Simulation summary

Crystal & Space group & System & Method & Remark & Result \\
\hline
the first transition state in the aqueous cleavage of the Ga-P bond of Ga(OH)2(H2O)-PH2 (a cluster model of GaP) by OH⁻ & - & 2 further explicit waters, etchant at 1 mol/L, hydrolysis; at this point: Ga-O forms and Ga-P breaks & ωB97M-V/SMD//B3LYP-D4 & - & Ga-P Wiberg bond order (bond to the leaving group) 0.25; q$_{IAO}$(central Ga) 1.27 e; IAO charge q(P) of the leaving atom -0.65 e; WBI of the forming Ga–O bond 0.39 \\
perovskite-phase BaZrO$_3$ with Ca occupying 1 of the Ba sites in 8 formula units & - & stress-free, space group Pm, pseudocubic axes a ≤ b ≤ c & PBEsol on r2SCAN+rVV10 geometries & not checked against measurements & mean Born dynamical charge of barium in the a direction 2.70 e; mean Born effective charge Z*$_{bb}$ of Ba 2.70 e; average Born effective charge of Ba along the c axis 2.77 e; mean Born dynamical charge of calcium in the a direction 2.57 e; mean Born effective charge Z*$_{bb}$ of Ca 2.42 e; average Born effective charge of Ca along the c axis 2.67 e \\
amorphous In-Ga-Zn-O (In:Ga:Zn = 5:1:3) & - & O atom (neighbours Zn at 2.07 Å (which has 4 O), In at 2.13 Å (5 O), In at 2.17 Å (6 O), In at 2.18 Å (6 O)), quenched, defect-free, sample ID 4, 1 eV broadening applied, energy calibrant: measured ZnO peak & r2SCAN with a full core hole & not checked against measurements; a learned potential made the glass & oxygen K-edge photoabsorption cross section at peak 1 of 3 0.92 Mb; O K-edge XANES peak height (absolute cross section, 2nd of 3 peaks) 0.83 Mb; σ$_{peak}$ (O K-edge XAS, peak 3 of 3) 0.71 Mb \\
clean Ir(111) & - & C atom (bonded to 3 F and C; C-F 1.34 to 1.35 Å, C-C 1.52 Å) of intact adsorbed hexafluoroacetylacetone (enol), coverage 0.98 × 10¹⁴ cm⁻² & r2SCAN ΔSCF on r2SCAN+rVV10 geometries & its lab check passed, but had no case like this & binding energy of the C 1s photoemission line (zero at the Fermi level, calibrated using one measured line) 291.45 eV \\
amorphous HfO2 with 6.7 OH per nm² & - & dimethylbis(methylcyclopentadienyl)hafnium adsorbed on a full inhibitor layer of (dimethylamino)trimethylsilane (bound by SiMe3(NMe2) + H* → SiC3H9* + C2H7N; 2.5 per nm²), 1.19 nm² cell, gas at 10 Pa & transition-state theory on HSE06-D3(BJ)//r2SCAN+rVV10 & not checked against measurements; one patch of a glass that a learned potential made; with estimated vibrations & log10(θ) at adsorption-desorption equilibrium for the intact molecule, 250 °C, reactions ignored -6.8 \\
rutile SnO2 & P42/mnm & H on O's site, charge +1, no free-carrier scattering, 1e20 defects/cm³, averaged over directions & HSE06 (partly with r2SCAN force constants) + T-matrix and Boltzmann transport & the same calculation in r2SCAN missed its lab check on dopants that give free carriers; the defect's scattering is probably a little low & lattice thermal conductivity (T = 300 K, boundary mean free path Λ$_b$ = 20 nm) 10.6 W m-1 K-1; lattice thermal conductivity (T = 300 K, boundary mean free path Λ$_b$ = 100 nm) 17.7 W m-1 K-1; lattice thermal conductivity (T = 300 K, boundary mean free path Λ$_b$ = 1000 nm) 24.7 W m-1 K-1 \\
beta-silicon nitride & - & $\mathrm{O_{N}}$–$\mathrm{B_{Si}}$ center, charge 0, Cs symmetry, local vibrational mode: the only one, mainly a stretch of N-B & RPBE at r2SCAN's lattice & may lie within the host's longitudinal optical band & wave number within the harmonic approximation 1164 1/cm \\
rhombohedral BTO & - & $\mathrm{H_{i}}$ defect & r²SCAN & - & minimum H–O interatomic distance in charge state +1 0.97 Å \\
non-crystalline InGaZnO$_4$ formed by cooling at 3 kelvin per picosecond & - & In atom (neighbours O at 2.04, 2.09, 2.12, 2.17 and 2.22 Å; H at 2.45 Å; nearest metal Zn at 2.91 Å; 2.45 Å from the defect) at interstitial H (charge 0; as H on metal; nearest metals Zn at 1.7 Å, In at 2.4 Å, Ga at 2.5 Å, Ga at 2.6 Å and In at 3.0 Å) & LAK on r2SCAN geometries & a learned potential made the glass; this form is never the stable one in HSE06 & s-projected atomic spin population (PAW sphere) -0.004 electrons; l = 1 projected spin population in the atom's PAW augmentation sphere -0.006 electrons; on-site d spin population (PAW sphere) 0.000 electrons \\
gaseous LaI2(OH) & - & name: hydroxodiiodolanthanum & CCSD(T)//ωB97X-D3(BJ) & not checked against measurements; probably a little low, as the bonds to iodine come out too short & E(neutral) − E(anion) with both at the neutral equilibrium geometry 1.19 eV; anion VDE 1.34 eV \\
silicon & - & $\mathrm{Sn_{Si}}$–$\mathrm{N_{Si}}$ center, charge 0, spin 1/2, about C3v symmetry, nucleus: Si with 4 Si at 2.35 to 2.36 Å, 7.78 Å from the atom with the most spin, mean of 3 alike & PBEsol on HSE06 geometries & - & net unpaired spin inside the atomic Voronoi polyhedron 0.007 electrons \\
alpha-aluminum oxide & - & $\mathrm{Fe_{Al}}$ defect, lowest-energy configuration for each charge state & r²SCAN & not checked against measurements & charge-state -1 relaxation volume, Fermi level pinned to the valence band edge 6.6 Å3; Ω$_{rel}$ for q = -1 with E$_F$ at the conduction-band minimum -1.3 Å3 \\